Simulation summary

r²SCAN run on tetragonal Mg2ZrAu3 in P4/mmm finished: EFG V_zz (Mg) = 0.07 ×10²¹ V/m², EFG asymmetry parameter η at the Mg site = 0.00, Mg quadrupolar coupling magnitude = 0.333 MHz, highest Mg NQR frequency = 0.100 MHz, EFG V_zz (Zr) = 1.26 ×10²¹ V/m², EFG asymmetry parameter η at the Zr site = 0.00